Calculated properties

non-crystalline InGaZnO$_4$, H atom (of a hydroxyl; nearest O at 0.969 and 2.42 Å; its O has Ga at 2.11 Å (which has 5 O), Zn at 2.11 Å (6 O), In at 2.19 Å (5 O)) at interstitial H (charge +1; as a hydroxyl; nearest metals Ga at 2.6 Å, In at 2.6 Å, Zn at 2.6 Å, Zn at 2.9 Å and Ga at 3.2 Å) by r2SCAN (remark: such values missed their lab check, which had only other elements; a learned potential made the glass; includes a lasting rearrangement of the glass) → quadrupole coupling C_Q of ²H 0.290 MHz, field-gradient asymmetry η 0.04